α-cristobalite SiO2 (P41212), (001) surface, 7.1 Å film; PBE; mean NN distance 1.589 Å; film thickness measured between the outermost atomic centers 6.310 Å; shortest interatomic distance 1.527 Å